At the DFT (r2SCAN) level, Be₂GaC (space group P3̄m1, No. 164) shows a volumetric mass density of 4.14 g/cc, an energy above the convex hull of competing phases of 219 meV/atom, a cohesive energy of 4.51 eV per atom and a total DOS at the Fermi energy of 0.15 per eV per atom.